DFT results

- baddeleyite-type HfO2, aluminum substituting for hafnium next to a copper interstitial, charge +1, spin 1/2, about C1 symmetry, nucleus: Cu with 5 O at 1.90 to 2.30 Å, 1 Al at 2.49 Å and 1 Hf at 2.69 Å, part of the defect and with the most spin: HSE06 (remark: transition-metal guests' couplings missed their lab check; much of the isotropic part may be the PAW potential's error; the orbital term is left out, and may be large) copper-63 hyperfine interaction along the principal axis of weakest coupling -43.7 MHz, ⁶³Cu hyperfine A-tensor eigenvalue with the second-largest absolute value -89.7 MHz, largest-magnitude principal value of the ⁶³Cu hyperfine tensor -864 MHz, core-shell contribution to the ⁶³Cu isotropic HFCC -204 MHz
- Ni2Si (Pnma), interstitial boron diffusion, highest saddle point for diffusion in the (100) plane, B coordinated by 4 Ni and 2 Si: r²SCAN (remark: rough, from a coarse k-mesh) relaxation volume 10.3 Å3
- HCOOH* → COOH* + H* on Ru(10-15) at a TMM precoverage of 2.2 nm⁻², 1.35 nm² cell, tmm: trimethylenemethane: r2SCAN+rVV10//rev-vdW-DF2 (remark: the same calculation in rev-vdW-DF2 missed its lab check on clean surfaces' barriers; the layer rearranges into a lower form than its reference; an adsorbed state may be short-lived; the layer has a lower arrangement that the search missed; the barrier may be too high, as the path starts above the reactants' lowest state; counts from the reactant's rearranged layer; the top may be too high, as its layer is in a higher form than the reactant's; the search may have missed a lower arrangement of the layer) barrier height from the adsorbed reactant to the transition state 0.60 eV
- diamond cubic Si (Fd-3m), aluminum substitutional next to an iron interstitial, total magnetic moment 4 μB for q = +1 and 3 μB for q = 0: HISS (remark: such values missed their lab check) full width at half maximum of the emission band at 0 K for electron capture at charge +1 0.10 eV, emission linewidth at 0 K for hole capture by the 0 charge state 0.09 eV